| Formula | Case | Theory | Height of F above the clean surface's top atoms [Å] | Distance from F to the nearest Ta [Å] | Distance from F to the nearest N [Å] | Bader charge of F [e] |
|---|---|---|---|---|---|---|
| N-terminated ε-TaN(10-11) with subsurface interstitial F | 1.2 F atoms/nm², lowest-energy site 2.15–4.3 Å below the surface | rev-vdW-DF2 | -4.51 | 2.08 | 2.34 | -0.76 |